DFT results

r2SCAN+rVV10 predicts that HO2Sc (I4/m) has a calculated density of 2.72 g cm⁻³, an energy relative to competing phases of 66 meV/atom and a cohesion energy of 5.86 eV/atom. As measured, HO2Sc (orthorhombic, Cmcm) has a density of 3.02 g/cm³. r2SCAN+rVV10 predicts that BaSe4Ta2 (Pbcn) has a calculated density of 7.78 g cm⁻³, an energy relative to competing phases of 50 meV/atom and a cohesion energy of 5.54 eV/atom. r2SCAN+rVV10 predicts that O2W (P63/mmc) has a calculated density of 10.54 g cm⁻³ and a cohesion energy of 6.79 eV/atom. Measurements on O2W (P21/c) find a density of 11.05 g/cm³. Measurements on O2W (monoclinic, P21/c) find a cohesive energy of 6.6854 eV per atom (0 K). r2SCAN predicts that GaReSi (Fdd2) has a calculated density of 11.56 g cm⁻³, an energy relative to competing phases of 140 meV/atom and a cohesion energy of 5.20 eV/atom. HSE06 predicts that Ga16In7N24Re (Pm) has a calculated density of 6.75 g cm⁻³ and an energy relative to competing phases of 118 meV/atom. r2SCAN predicts that ClH2Sc (P-3m1) has a calculated density of 2.76 g cm⁻³, an energy relative to competing phases of -17 meV/atom and a cohesion energy of 3.74 eV/atom. MS2 gives Cu2HfSi2 (I4/mmm) a calculated density of 8.69 g cm⁻³ and a density of states at the Fermi level of 0.22 per eV per atom. r2SCAN predicts that AuCa3N (Pm-3m) has a calculated density of 4.96 g cm⁻³, an energy relative to competing phases of 34 meV/atom, a cohesion energy of 3.74 eV/atom and a density of states at the Fermi level of 0.49 per eV per atom. r2SCAN gives LiIr3O6 (Pnnm) a calculated density of 11.20 g cm⁻³, an energy relative to competing phases of 121 meV/atom, a cohesion energy of 4.99 eV/atom and a density of states at the Fermi level of 0.53 per eV per atom. r2SCAN gives CW (Fm-3m) (no spin) a calculated density of 15.65 g cm⁻³, a cohesion energy of 7.48 eV/atom and a density of states at the Fermi level of 0.498 per eV per atom. In the lab, CW (P-6m2) shows a cohesive energy of 376 kcal/mol. In the lab, CW (α, hexagonal, P-6m2) shows a density of 15.7 g/cm³ (293 K). r2SCAN gives MgMnSc4S8 (F-43m) a calculated density of 2.85 g cm⁻³, an energy relative to competing phases of 0 meV/atom and a cohesion energy of 5.16 eV/atom. r2SCAN+U gives CuNi4O5 (Pnnm) a calculated density of 6.81 g cm⁻³ and an energy relative to competing phases of 31 meV/atom. HSEsol gives Pb29Se30Te (P4/m) a calculated density of 8.34 g cm⁻³ and an energy relative to competing phases of 19 meV/atom. r2SCAN predicts that σ-AlNb2 has a calculated density of 6.89 g cm⁻³, an energy relative to competing phases of -58 meV/atom, a cohesion energy of 5.83 eV/atom and a density of states at the Fermi level of 0.61 per eV per atom. Experiment gives it a density of 6.9 g/cm³. r2SCAN predicts that Ga2MoO6 (P42/mnm) has a calculated density of 5.93 g cm⁻³, an energy relative to competing phases of 72 meV/atom and a cohesion energy of 5.16 eV/atom. r2SCAN+rVV10 predicts that CsLiBa2Th4N3F13 (Cmmm) has a calculated density of 7.26 g cm⁻³, an energy relative to competing phases of 6 meV/atom and a cohesion energy of 6.15 eV/atom.